Computed values

When Ge replacing Sb (GeSb) in Ca3InNSb2 (Immm, no. 71) (1 out of 10) is calculated with DFT-r2SCAN, the a-axis lattice constant is 4.596 Å, the lattice parameter b is 4.727 Å, the unit cell dimension c is 15.89 Å, the average bond length at the dopant site (9 nearest neighbors) is 3.180 Å and the relative variation of the volume per atom is -0.649 %.
We ran r²SCAN+rVV10 on Al replacing Pt (AlPt) in RuPt (P4/nmm, no. 129) (1 out of 16) and found that its energy of substitution is -1.61 eV.